DFT results

With PBE, we obtain for monoclinic W<sub>3</sub>MoGe<sub>3</sub>Si<sub>5</sub> (space group Cm) (-1.6% uniaxial strain along [001]) a longest distance from W to its first shell of neighbours of 2.721 Å and a mean transverse strain of 0.243 %.
With PBE+D3(BJ), we obtain for monoclinic ordered WS<sub>1.25</sub>Se<sub>0.75</sub> (space group Cm) (+0.5% uniaxial strain along [001]) a longest distance from W to its first shell of neighbours of 2.533 Å and a mean transverse strain of -0.083 %.
With PBE+D3(BJ), we obtain for orthorhombic W<sub>3</sub>MoS<sub>4</sub>Se<sub>4</sub> (space group Pmm2) (-1% biaxial strain in the (010) plane) a longest distance from W to its first shell of neighbours of 2.518 Å and a strain normal to the (010) plane of 0.358 %.
Calculations on AlWMo2 (space group P2/m) (+1.6% biaxial strain in the (100) plane) with r2SCAN yield a longest distance from W to its first shell of neighbours of 2.751 Å and a strain normal to the (100) plane of -1.123 %.
Calculations on orthorhombic HfZrW<sub>2</sub>Mo<sub>2</sub> (space group Imm2) (at 9 GPa) with r2SCAN yield a longest distance from W to its first shell of neighbours of 2.664 Å and a change in volume of -3.791 %.
With PBE+D3(BJ), we obtain for orthorhombic ordered W<sub>0.75</sub>Mo<sub>0.25</sub>S<sub>2</sub> (space group Imm2) (+2% uniaxial strain along [100]) a longest distance from W to its first shell of neighbours of 2.418 Å and a mean transverse strain of -0.349 %.
Calculations on monoclinic tungsten diphosphide (-2.4% uniaxial strain along [001]) with r2SCAN yield a longest distance from W to its first shell of neighbours of 3.216 Å and a mean transverse strain of 0.838 %.
Calculations on orthorhombic Ti<sub>2</sub>W<sub>3</sub> (space group Fmmm) with r2SCAN yield a longest distance from W to its first shell of neighbours of 2.757 Å.
Calculations on orthorhombic W<sub>2</sub>AlN<sub>3</sub> (space group Immm) with PBEsol yield a longest distance from W to its first shell of neighbours of 2.266 Å.
With r2SCAN, we obtain for orthorhombic WTi<sub>3</sub>Si<sub>4</sub> (space group Pmm2) a longest distance from W to its first shell of neighbours of 3.003 Å.
Calculations on orthorhombic Ta<sub>3</sub>W<sub>2</sub>C<sub>5</sub> (space group Immm) (+0.5% biaxial strain in the (001) plane) with PBE yield a longest distance from W to its first shell of neighbours of 2.235 Å and a strain normal to the (001) plane of -0.360 %.
Calculations on Cl2 N2 Nb1 W1 (space group Cm, #8) (-1.2% equibiaxial strain in (100)) with PBE+D3(BJ) yield a longest distance from W to its first shell of neighbours of 1.991 Å and a strain normal to the (100) plane of -0.131 %.